First-principles data

Formula  System  Method  Remark  Adatom adsorption energy vs. free atom, sign chosen so that positive means bound [eV]
a single Re adatom on a free monolayer of MoS2, with one top S in 16 missing  unreacted with the surface  r2SCAN+rVV10  this method missed its lab check  4.72
single Mn adatom on uncoated NiAl(110)  no chemical reaction with the support  r2SCAN+rVV10  this method missed its lab check  2.92
a single Ti adatom on Si(111), with one H on each top Si atom  including any reaction with the surface  HSE06+D3(BJ)//r2SCAN+rVV10  the same calculation in r2SCAN+rVV10 missed its lab check; it reacts with the surface, and a lower structure may well be missing  2.83
a single Sb adatom on bare β-Si3N4(0001)  unreacted with the surface  r2SCAN+rVV10  this method missed its lab check; the surface is metastable, as it has a lower form  3.07
isolated Bi adatom on an α-Al₂O₃(0001) slab hydroxylated to 15.3 bridging OH per nm²  no chemical reaction with the support  DFT (PBEsol)  the same calculation in r2SCAN+rVV10 missed its lab check  0.45
a single Co adatom on α-cristobalite SiO2(101) with 4.9 single silanols per nm²  unreacted with the surface  HSE06+D3(BJ)//r2SCAN+rVV10  the same calculation in r2SCAN+rVV10 missed its lab check  0.59
isolated Mn atom on a single MoTe₂ layer  no chemical reaction with the support  r2SCAN+rVV10  this method missed its lab check; an atom lies within the surface  2.42
individual Ti adatom on the TiN(111) slab whose next-layer N sites are saturated with adsorbed NH  surface reactions not excluded  r2SCAN+rVV10  this method missed its lab check; it reacts with the surface, and a lower structure may well be missing; an idealized termination  5.84
one adsorbed Nb atom on an Rh(111) substrate  no chemical reaction with the support  RPBE  the same calculation in r2SCAN+rVV10 missed its lab check  6.37